Computed values

1. rhombohedral Mo₂NbHf₃N₆ in R3, rhombohedral, tungsten substitutional on hafnium (site 3 of 3), 1/12 substitution: DFT-PBEsol average DOS within approximately ±0.4 eV of the Fermi level 0.263 states/eV per atom
2. monoclinic IrCo₅V₂Ti₄ in Cm, monoclinic: DFT-PBEsol total magnetic moment per atom 0.6 μB/atom
3. triclinic AlGaHgS₃Se in P1, triclinic, antimony substitutional on mercury, 1/5 substitution: DSH (remark: doubtful) theoretical maximum gap around the Fermi energy 1.401 eV
4. triclinic Al₂Te₂BrI in P1, triclinic: GW (G₀W₀@r2SCAN) theoretical band gap 3.7 eV
5. tetragonal GaCoGe in P4/nmm, tetragonal, (100) slab, t_film = 5.9 Å: DFT (LDA) (remark: doubtful: it includes the strain energy of another functional's geometry) surface energy σ 1.5 J m-2
6. SrS₃, slab model of the (100) surface, ≈13 Å thick, S → O substitution at the outermost S sites: hybrid DFT (HSE06) (remark: doubtful: the cells may differ in a second way, such as a distortion that only some of them made, so their differences needn't come from the stated change) theoretical band gap 2.8 eV
7. cubic Ru₃ZrC in Pm3̄m, cubic, molybdenum substitutional on zirconium, 1/8 substitution: DFT (r2SCAN) substitution energy 3.1 eV
8. tetragonal Ga₄AuRh₃La₂ in P4̄m2, tetragonal, neutral gallium vacancy defect (site 1 of 3), 30-atom cell, chemical potentials of the pure elements: DFT-PBEsol formation enthalpy 1.5 eV
9. trigonal Al₄In₂As₃Sb₃ in P3m1, trigonal, tin substitutional on antimony (site 3 of 3), 1/12 substitution: DFT (LDA) (remark: doubtful: the moment doesn't fit the electron count, so bands are partly filled on this k-mesh) total spin magnetic moment of the cell 0.511 μ_B, largest on-site spin moment 0.114 μ_B
10. cubic TiBe in Pm3̄m, cubic, zirconium substitutional on titanium, 1/32 substitution: hybrid DFT (HSE06) substitution energy 0.3 eV
11. Hf5In in P-62m: MACE-MPA-0 (machine-learned potential) c44 51.50 GPa, ν_VRH 0.326, longitudinal acoustic velocity (polycrystalline average) 3.711 km s⁻¹, transverse sound velocity v_t of the polycrystalline aggregate 1.887 km s⁻¹, Debye temperature from elastic constants 224.5 K
12. monoclinic Ta₂CoSe₆ in C2/m, monoclinic: r2SCAN+rVV10 average DOS within approximately ±0.4 eV of the Fermi level 0.462 states/eV per atom
13. cubic PbY₃C in Pm3̄m, cubic: DFT (LDA) average DOS within approximately ±0.4 eV of the Fermi level 0.449 states/eV per atom
14. tetragonal PdCoCaGe₂ in I4̄m2, tetragonal, (100) slab, t_film = 8.1 Å: DFT (r2SCAN) (remark: doubtful: it includes the strain energy of another functional's geometry) surface energy σ 1.3 J m-2
15. trigonal FeCo in P3̄m1, trigonal, gold substitutional on cobalt (site 2 of 3), 1/18 substitution: DFT (r2SCAN) average DOS within approximately ±0.4 eV of the Fermi level 0.452 states/eV per atom, spin polarization ratio near the Fermi energy -47.26 %, total spin magnetic moment of the cell 83.3 μ_B, largest on-site spin moment 3.063 μ_B
16. tetragonal SnGe₄C in I4̄m2, tetragonal, (100) slab, 5.7 Å film with H-terminated surfaces: hybrid DFT (HSE06) theoretical minimum direct energy gap 0.407 eV
17. tetragonal double perovskite AuAgCs₂Cl₆, (100) slab, t_film = 3.6 Å: DFT-PBEsol ionisation energy 6.2 eV
18. tetragonal ordered ZrIn₀.₅Al₀.₅ in I4/mmm, tetragonal, (100) slab, t_film = 8.6 Å: DFT-PBEsol theoretical band gap 0.0 eV
19. CoAl3 in P42/mnm: DFT-PBEsol enthalpy of formation -0.4 eV/atom; vs observed: CoAl3 (phase not stated): formation enthalpy -0.395 eV/atom (298 K)
20. hexagonal WTiZr₃Si₃ in P6̄c2, hexagonal, scandium substitutional on zirconium, 1/12 substitution: DFT-PBEsol substitution energy 0.0 eV
21. trigonal IrNaRbF₆ in P312, trigonal, neutral lithium in an interstitial position, periodic cell with 27 atoms: DFT-PBEsol total spin magnetic moment of the cell 2 μ_B, largest on-site spin moment 0.382 μ_B
22. tetragonal Zn₂ZrSc in P4/mmm, tetragonal, (110) slab, t_film = 4.6 Å: r2SCAN+SOC surface energy σ 1.6 J m-2
23. Co2Ni2Cu in P-3m1: DFT-PBEsol total magnetic moment per atom 0.9 μB/atom
24. orthorhombic GaIn₃ScN₅ in Imm2, orthorhombic, (100) slab, t_film = 3.4 Å: hybrid DFT (HSE06) (remark: doubtful: the cells may differ in a second way, such as a distortion that only some of them made, so their differences needn't come from the stated change) theoretical band gap 1.9 eV
25. hexagonal PdPt₃ in P6₃/mmc, hexagonal, (0001) slab, t_film = 7.0 Å: r2SCAN+SOC WF 5.7 eV
26. cubic Ga₆NiLa₂ in Fm3̄m, cubic, (111) slab, t_film = 15.3 Å: DFT (r2SCAN) mean nearest-neighbor separation 2.628 Å, film thickness (nucleus to nucleus) 12.95 Å, minimum nearest-neighbour distance 2.466 Å
27. ScNi2Sb in P63/mmc: r2SCAN+rVV10 average DOS within approximately ±0.2 eV of the Fermi level 0.638 states/eV per atom
28. trigonal Ga₂AgAu₂Sc in P3̄m1, trigonal, (112̄0) slab, t_film = 8.9 Å: DFT (r2SCAN) WF 4.4 eV
29. cubic RhPS in P2₁3, cubic: mBJ median energy of optical transitions 3.980 eV
30. rhombohedral WNb₂TaS₈ in R3m, rhombohedral, selenium substitutional on sulfur (site 5 of 8), 1/24 substitution: rVV10 average DOS within approximately ±0.4 eV of the Fermi level 0.539 states/eV per atom
31. monoclinic Sn₃PbSe₄ in Pm, monoclinic: r2SCAN+rVV10 effective mass of electrons 0.20 m_e
32. MgZn7S4Se4 in P1, neutral Zn vacancy (site 4 of 7), 32-atom cell: DFT-PBEsol (remark: doubtful: the moment doesn't fit the electron count, so bands are partly filled on this k-mesh) total spin magnetic moment of the cell 0.551 μ_B, largest on-site spin moment 0.141 μ_B